DFT-r2SCAN run on Tc2CoSn3 (space group Cmmm) finished: total magnetic moment per atom = 0.00 Bohr magnetons per atom
r²SCAN+rVV10 run on monoclinic Pb2Te3 (space group C2/c) finished: total magnetic moment per atom = 0.00 Bohr magnetons per atom
r²SCANh run on low-temperature Li3AsO4 finished: total magnetic moment per atom = 0.00 Bohr magnetons per atom
HSEsol run on cubic BeCd3Te4 (space group P-43m) finished: total magnetic moment per atom = 0.00 Bohr magnetons per atom